With PBEsol on HSE06 geometries, we obtain for the point defect Zr_i in diamond cubic elemental silicon (Fd-3m, cubic) (0 charge state, spin-1, near-C_3v symmetry) (remark: the ground state is unsure; not fully relaxed) a net spin on all the Si atoms of 1.64 electrons and a net spin on all the Zr atoms of 0.36 electrons.